A neutral In-on-Ga antisite in InGaS2 (P-6m2) (32-atom cell, from the pure elements) was studied in PBE+D3(BJ), where its E_form equals 0.3 eV.